First-principles data

clean, distorted cubic TaN(100) surface, surface Ta atom (bonded to 5 N, and to F of the adsorbate; 0.5 Å below the adsorbate-free surface's top heavy atom; one of 3 alike) beside reacted ClF3 (split into Cl (on Ta) and 3 × F (on Ta)), adsorbate coverage of 0.65 per nm²
functional: PBEsol ΔSCF on r²SCAN+rVV10 geometries
remark: its lab check passed, but had no case like this; the thin slab distorts; the surface is metastable, as it has a lower form; the slab is probably too thin, so it may be 0.4 eV off; its calibration, in a metal, may not carry over; other products may be lower
Fermi-referenced Ta 4f7/2 XPS binding energy calibrated to a single measured peak: 24.13 eV

hexagonal WC [P-6m2], 1/3[11-20](0001) slip
functional: PBEsol on r²SCAN geometries
remark: not checked against measurements
γ<sub>usf</sub> with in-plane atomic positions held fixed and relaxation along the plane normal: 4588 mJ/m²

Si(111) surface with each topmost Si atom bonded to one H atom, etch step (*Si)3Si• + CF3I(g) → (*Si)3SiI + CF3(g) (the dangling bond taking I from CF3I), 1.15 nm² supercell
functional: transition-state theory on HSE06-D3(BJ)//r²SCAN+rVV10 with a ωB97M-V cluster correction
remark: r2SCAN+rVV10 missed its lab check on barriers; a barrierless path may exist; semilocal DFT tends to lower or remove radicals' barriers
log10 of the rate of passage through the TS in s⁻¹ per free site from the gas-phase reactant at 1 Torr and 25 °C: -2.5
log10 of the rate of passage through the TS in s⁻¹ per free site from the gas-phase reactant at 1 Torr and 250 °C: -0.7
log10 of the rate of passage through the TS in s⁻¹ per free site from the gas-phase reactant at 1 Torr and 600 °C: 0.5
log10 of the forward rate constant (s⁻¹) at 25 °C, starting from the adsorbed reactant: 3.6
log10 of the forward rate constant (s⁻¹) at 250 °C, starting from the adsorbed reactant: 7.5
log10 of the forward rate constant (s⁻¹) at 600 °C, starting from the adsorbed reactant: 9.6

monoclinic HfO<sub>2</sub> [P2<sub>1</sub>/c], W<sub>Hf</sub>
functional: DD-RSH-CAM
shortest W–O bond length, q = -1: 2.04 angstrom
magnitude of the W displacement from its lattice site for defect charge -1: 0.10 angstrom
shortest W–O bond length, q = -2: 2.03 angstrom
magnitude of the W displacement from its lattice site for defect charge -2: 0.45 angstrom